Computed values

- rhombohedral SrPbAsI in R3m: rev-vdW-DF2 formation enthalpy -1.12 eV/atom